First-principles data

According to r2SCAN, monoclinic Zr3La2Si4 [P21/c, monoclinic] has a stiffness matrix element C11 of 182 GPa, a stiffness matrix element C12 of 68.2 GPa, a stiffness matrix element C13 of 57.1 GPa, a stiffness matrix element C22 of 177 GPa, a stiffness matrix element C23 of 57.2 GPa and a stiffness matrix element C33 of 192 GPa.